Computed values

Formula; Symmetry; Theory; Result
Ag3Co2F7; P-1, no. 2; r2SCAN+U; volume per atom 13.1 Å3/atom
YNi2Sn2; P21/m, no. 11; PBE; "elastic shear modulus 23.6 GPa; E 65 GPa"
cubic spinel ZnAl2S4; -; HSEsol; net magnetization 0.00 μB/atom
RbCuZnS2; I-4m2, no. 119; HSE06; calculated smallest valence-to-conduction band separation at the same k-point 2.57 eV